Computed values

formula	symmetry	functional	remark	energy of mixing from CsYCdSe3 and CsYCdTe3 in the Cmcm structure [meV/atom]
CsYCdTe₂Se	#63	RPBE	doubtful: it includes the strain energy of another functional's geometry	8.180